First-principles data

At the DD-PBE0 on HSE06 geometries level, an Ir_i center in monoclinic hafnium dioxide (charge +2, spin 1/2, about Ci symmetry, nucleus: Ir with 4 O at 2.01 to 2.03 Å and 2 Hf at 2.58 Å, part of the defect and with the most spin) shows a site spin magnetisation (Voronoi-cell integration) of 0.772 electrons.
At the RPBE on r²SCAN geometries level, iron diffusion via vacancies in AlCTa2 (P6_3/mmc) (on Al's site, paired with a vacancy of Al) (remark: not checked against measurements) shows a binding energy of the solute–vacancy pair (positive values mean binding) of -0.11 eV.
According to RPBE on r²SCAN geometries, tungsten diffusion via vacancies in gold (Au) (Fm-3m) (on Au's site, paired with a vacancy of Au) (remark: the same calculation in r2SCAN missed its lab check on differences between solutes) has an activation energy for diffusion including vacancy formation, thermal equilibrium vacancies of 1.70 eV and an extrinsic diffusion activation energy (fixed vacancy concentration) of 1.41 eV.
At the r2SCAN level, Re migration by the vacancy mechanism in Ti2N (P42/mnm) (on Ti's site, paired with a vacancy of Ti) shows a magnetic moment of the rhenium atom in the minimum-energy configuration of 0 μ_B, a relaxation volume in the lowest-energy state of -5.7 Å3 and a closest Re-N contact in the lowest-energy structure of 2.05 Å.
According to r2SCAN, rhenium diffusion via vacancies in zirconium disilicide (ZrSi2) (Cmcm) (on Zr's site, paired with a vacancy of Zr, axes c < a < b) has a QTAIM (Bader) net atomic charge of Re at the saddle point of -0.91 e, a μ(Re) at the transition state of 0 μ_B, a saddle-point relaxation volume of -0.1 Å3 and a closest Re-Si contact in the saddle-point configuration of 2.33 Å.
According to HSE06-D3(BJ)//r²SCAN+rVV10, the etch step *AsH2 + *AsH → *As + AsH3(g) (AsH3 forming from AsH2 and a neighbouring AsH; once the site has reacted with 3 HBr) on clean InAs(110) (1.57 nm² cell) (remark: not checked against measurements; the initial surface may have a lower form) has a reaction energy including product desorption of 0.99 eV and a ΔEr for forming the adsorbed products, before they desorb of 0.92 eV.
According to rev-vdW-DF2, SiH4/Rh(111) precovered with hfac at a density of 1.3 nm⁻² (1.57 nm² cell, hfac: hexafluoroacetylacetonate) (remark: an adsorbed state may be short-lived; only a state on top of the layer, and a chemisorbed one may have been missed; it may split as it lands) has a net charge of the adsorbed species by Bader analysis of 0.03 e, an adsorption-induced work function change of -0.01 eV and a highest harmonic vibrational frequency of the adsorbate of 2190 cm^-1.
At the r²SCAN+rVV10 level, Mg-doped t-Hf0.5Zr0.5O2 (P42/nmc) with 3.12% cation substitution, 1.56% charge-compensating and 1.56% uncompensated O vacancies per O site (stress-free, one quasi-random Zr16Hf15MgO62 cell) shows an ECN of Mg of 5.0, a mean Mg bond length of 2.100 Å, an ECN of Hf of 6.5, a mean Hf bond length of 2.129 Å, an ECN of Zr of 6.5 and a mean Zr bond length of 2.155 Å.